PET-OMat-S+D3(BJ) (machine-learned potential) gives chalcopyrite zinc tin diphosphide (I-42d) (biaxially strained by -1% in the (001) plane) an E<sub>strained</sub> − E<sub>unstrained</sub> of 1.470 meV atom⁻¹ and an average in-plane normal stress (+ tensile, − compressive) of -1.058 GPa.
DFT-HSE06 predicts that Mg2Co3Ga (R-3m) (+2% biaxial strain in the (0001) plane, other dimensions held) (remark: doubtful) has an E<sub>strained</sub> − E<sub>unstrained</sub> of 8.662 meV atom⁻¹ and an average in-plane normal stress (+ tensile, − compressive) of 4.328 GPa.
rSCAN predicts that Li<sub>2</sub>GeSe<sub>3</sub> (Imm2) (biaxially strained by -1% in the (001) plane) has an E<sub>strained</sub> − E<sub>unstrained</sub> of 0.818 meV atom⁻¹ and an average in-plane normal stress (+ tensile, − compressive) of -0.504 GPa.
DFT-PBEsol gives Ra<sub>2</sub>LaSbO<sub>6</sub> (R-3) (+1.5% uniaxial deformation along [11-20], cell otherwise fixed) an E<sub>strained</sub> − E<sub>unstrained</sub> of 2.265 meV atom⁻¹ and a σ (uniaxial, tension positive) of 2.891 GPa.
DFT-PBEsol predicts that Ga2Al3N5 (I4/mmm) (+1.2% shear strain between [110] and [001]) has an E<sub>strained</sub> − E<sub>unstrained</sub> of 1.037 meV atom⁻¹ and a shear stress τ of 3.162 GPa.
MACE-MPA-0 (machine-learned potential) gives Ta2Se3 (P21/m) (+1.2% biaxial strain in the (100) plane) an E<sub>strained</sub> − E<sub>unstrained</sub> of 2.722 meV atom⁻¹ and an average in-plane normal stress (+ tensile, − compressive) of 1.750 GPa.
DFT-HSE06 gives Nb<sub>2</sub>TiSiC<sub>4</sub> (P3m1) (under +3% shear between [1-100] and [0001]) an E<sub>strained</sub> − E<sub>unstrained</sub> of 2.285 meV atom⁻¹ and a shear stress τ of 2.134 GPa.
r²SCAN+rVV10 predicts that GeBi<sub>4</sub>Te<sub>7</sub> (P-3m1) (-2.4% uniaxial deformation along [11-20], cell otherwise fixed) has an E<sub>strained</sub> − E<sub>unstrained</sub> of 4.759 meV atom⁻¹ and a σ (uniaxial, tension positive) of -1.947 GPa.